Simulation summary

* Ag on Pd's site beside a vacancy of Se in free-standing monolayer PdSe2 (pentagonal): r2SCAN+rVV10 (remark: not checked against measurements) formation energy when neutral (from fcc Ag, fcc Pd and solid Se) 2.71 eV
* Mn_S in free-standing monolayer 2H-WS2: HSE06 (remark: a hybrid suits the metal reservoir poorly; a lower bound, as the guest's own compounds aren't counted; not checked against measurements) W-rich formation energy for charge state q = 0, with manganese supplied from α-Mn 1.55 eV, S-rich formation energy for charge state q = 0, with manganese supplied from α-Mn 2.92 eV
* Ti_Mo in free-standing monolayer 2H-MoSe2: r2SCAN+rVV10 (remark: a lower bound, as the guest's own compounds aren't counted; not checked against measurements) formation energy of the neutral defect (Mo-rich, Ti from hcp Ti) -0.44 eV, formation energy of the neutral defect (Se-rich, Ti from hcp Ti) -2.48 eV
* Re on Mo's site in free-standing monolayer 2H-MoS2: HSE06 (remark: depends on the cell's size; a hybrid suits the metal reservoir poorly; not checked against measurements) E^f[D^0] with hcp Re and bcc Mo as reservoirs 1.90 eV
* As_Sn in free-standing monolayer 1T-SnS2: HSE06 (remark: not checked against measurements) formation energy in the 0 charge state from solid As and α-Sn 2.00 eV
* O adatom on free-standing monolayer phosphorene: r2SCAN+rVV10 (remark: not checked against measurements) formation energy for charge state q = 0, with O2 gas as the source -2.23 eV
* Y_Te in free-standing monolayer 2H-MoTe2: r2SCAN+rVV10 (remark: not checked against measurements) formation energy when neutral (from hcp Y and solid Te) 0.98 eV
* an adatom of Cr on free-standing monolayer h-BN: HSE06 (remark: a hybrid suits the metal reservoir poorly; not checked against measurements) ΔHf(q = 0) vs bcc Cr 2.79 eV
* adjacent V_W + H_ads pair (substitutional vanadium plus adatom) in freestanding 1L-WSe2 (2H): HSE06 (remark: the same atoms are lower as another defect; a hybrid suits the metal reservoir poorly; a lower bound, as the guest's own compounds aren't counted; not checked against measurements) formation energy E_f (q = 0, W-rich, μ_V from bcc V, μ_H from H2 gas) 0.36 eV, formation energy E_f (q = 0, Se-rich, μ_V from bcc V, μ_H from H2 gas) -1.58 eV
* extra S atom at an interstitial site inside free-standing monolayer TiS3: r2SCAN+rVV10 (remark: the same atoms are lower as another defect; not checked against measurements) neutral-defect formation energy with μ_S from α-S 2.43 eV, formation energy in charge state 0 with the chemical potentials at the Ti-rich limit 3.92 eV, formation energy in charge state 0 with the chemical potentials at the S-rich limit 2.43 eV
* N_Se in free-standing puckered monolayer SnSe: HSE06 (remark: not checked against measurements) uncharged-defect formation energy (μ from N2 gas and solid Se) 2.91 eV
* Sb_Ge in free-standing puckered monolayer GeSe: rev-vdW-DF2 (remark: a lower bound, as the guest's own compounds aren't counted; not checked against measurements) neutral defect formation energy under Ge-rich conditions, with μ_Sb referenced to solid Sb 0.95 eV, neutral defect formation energy under Se-rich conditions, with μ_Sb referenced to solid Sb 0.66 eV